{"compound": "VTiC", "space_group": "No. 122", "method": "DFT-PBEsol", "magnetization M [μB/atom]": 0.00}
{"compound": "dimolybdenum trioxide", "space_group": "No. 167", "method": "r2SCAN+U", "magnetization M [μB/atom]": 0.00}
{"compound": "SrCuF4", "space_group": "I4/mcm", "method": "r2SCAN+U+rVV10", "magnetization M [μB/atom]": 0.00}
{"compound": "manganese bismuth telluride", "space_group": "No. 166", "method": "rev-vdW-DF2", "magnetization M [μB/atom]": 0.00}
{"compound": "FeBa3SbO7", "space_group": "No. 63", "method": "r2SCAN+U", "magnetization M [μB/atom]": 0.00}
{"compound": "YCo2Ge2", "space_group": "I4/mmm", "method": "DFT-r2SCAN", "magnetization M [μB/atom]": 0.00}
{"compound": "Fe2RbAs2", "space_group": "No. 139", "method": "DFT-r2SCAN", "magnetization M [μB/atom]": 0.00}
{"compound": "ZrY8N6", "space_group": "No. 148", "method": "r2SCAN+rVV10", "magnetization M [μB/atom]": 0.00}
{"compound": "Au2La5As", "space_group": "No. 55", "method": "r2SCAN+rVV10", "magnetization M [μB/atom]": 0.00}
{"compound": "quadruple perovskite Fe4Cu3HoO12", "method": "DFT-r2SCAN", "remark": "4f moments left out", "magnetization M [μB/atom]": 0.70}
{"compound": "Ta8ScTm7C16", "space_group": "No. 2", "method": "DFT-r2SCAN", "remark": "4f moments left out", "magnetization M [μB/atom]": 0.00}
{"compound": "SrV4O9", "space_group": "P4/n", "method": "r2SCAN+U", "remark": "the magnetic order is undecided", "magnetization M [μB/atom]": 0.00}
{"compound": "UNiBa2O6", "space_group": "No. 225", "method": "r2SCAN+U", "remark": "the magnetic order is undecided", "magnetization M [μB/atom]": 0.20}
{"compound": "CaLaCo4Ge4", "space_group": "P4/mmm", "method": "DFT-r2SCAN", "magnetization M [μB/atom]": 0.00}
{"compound": "stannite GaZn2CuS4", "method": "DFT-HSE06", "magnetization M [μB/atom]": 0.00}
{"compound": "Cu2RhHf", "space_group": "No. 123", "method": "DFT-r2SCAN", "magnetization M [μB/atom]": 0.00}
{"compound": "Al4Na3KSe6", "space_group": "No. 12", "method": "r2SCAN+rVV10", "magnetization M [μB/atom]": 0.00}
{"compound": "BeCdS2", "space_group": "No. 122", "method": "HSE06+D3", "magnetization M [μB/atom]": 0.00}
{"compound": "Mn2ZnCu3Ge2Se8", "space_group": "No. 81", "method": "DFT-r2SCAN", "magnetization M [μB/atom]": 0.56}
{"compound": "Sn4Ag4Sr3", "space_group": "No. 71", "method": "DFT-r2SCAN", "magnetization M [μB/atom]": 0.00}
{"compound": "Sc7BiS5", "space_group": "No. 63", "method": "r2SCAN+rVV10", "magnetization M [μB/atom]": 0.00}
{"compound": "Ag3AsSe4", "space_group": "No. 215", "method": "DFT-r2SCAN", "magnetization M [μB/atom]": 0.00}
{"compound": "WZn2O4", "space_group": "No. 15", "method": "r2SCAN+U+rVV10", "magnetization M [μB/atom]": 0.00}
{"compound": "SnCaSr", "space_group": "No. 62", "method": "HSE06+D3", "magnetization M [μB/atom]": 0.00}